{"compound": "low-density non-crystalline InGaZnO4 (mass density 4.75 g/cm³)", "system": "Zn atom (neighbours O at 1.86, 1.95, 2.00 and 2.18 Å; nearest metal Ga at 2.86 Å; 4.53 Å from the defect) at interstitial H (charge 0; as H on metal; nearest metals Zn at 1.6 Å, In at 2.1 Å, Zn at 3.2 Å, In at 3.5 Å and Ga at 3.6 Å)", "method": "r2SCAN", "remark": "a learned potential made the glass; the structure isn't a minimum in HSE06; this form is never the stable one in HSE06", "spin-up minus spin-down s-electron count in the atomic PAW sphere [electrons]": -0.001, "p-orbital spin population in the atom's PAW sphere [electrons]": 0.001, "l = 2 spin population in the atom's PAW augmentation sphere [electrons]": 0.011}